CuGd₂O₄ in I4/mmm, tetragonal, (100) surface plane, 7.7 Å film; HSE; largest spin moment on one atom 6.851 μB
Al₆PtSr in P4/mmm, tetragonal, Ag incorporated on the Pt sublattice, 1 in 4; GGA-PBEsol; density of states within about 0.4 eV of the Fermi level 0.287 states/eV per atom
InAt₃ in C2/m, monoclinic; r²SCAN+SOC (remark: doubtful: it includes the strain energy of another functional's geometry); formation energy -0.39 eV per atom
EuFe2Si2 in I4/mmm, (101) surface, 10.9 Å film; GGA-PBEsol; density of states within about 0.2 eV of the Fermi level 1.683 states/eV per atom; spin polarisation near the Fermi level 48.29 %; largest spin moment on one atom 6.576 μB
GaTi₃ in Pm-3m, cubic, (111) surface plane, 6.9 Å film; r²SCAN; density of states within about 0.2 eV of the Fermi level 1.731 states/eV per atom
ReTcLa₂Na₄N₈ in C2, monoclinic; rVV10 (remark: doubtful: it includes the strain energy of another functional's geometry); formation energy -0.62 eV per atom
CrTa₅ in C2/m, monoclinic, (100) surface plane, 9.7 Å film; mBEEF (remark: doubtful: it includes the strain energy of another functional's geometry); surface energy 2.44 J/m²
CoBa₂N₂ in I4/mmm, tetragonal, (001) surface plane, 19.0 Å film; r²SCAN (remark: doubtful); orbital moment of the most magnetic element 0.106 μB
CuI₂O₆ in P2₁/m, monoclinic; r²SCAN+D3(BJ); lattice constant a 4.975 Å; lattice constant b 6.305 Å; lattice constant c 8.176 Å
RuAgO3 in Pmmm, neutral H interstitial, 30-atom cell, from the pure elements; GGA-PBEsol; formation energy -0.20 eV
Rh₃Cr in Pm-3m, cubic, (111) surface plane, 4.3 Å film; r²SCAN (remark: doubtful); density of states within about 0.2 eV of the Fermi level 1.190 states/eV per atom; spin polarisation near the Fermi level 48.98 %; largest spin moment on one atom 3.259 μB
TaHf₂SSe₅ in P3m1, trigonal, neutral Se vacancy (site 5 of 5), 36-atom cell, from the pure elements; vdW-DF2 (remark: doubtful: it includes the strain energy of another functional's geometry); formation energy 3.03 eV